DFT results

Crystal  Space group  Theory  Theoretical band gap [eV]
KRuO3  P21/c  HSE06  2.34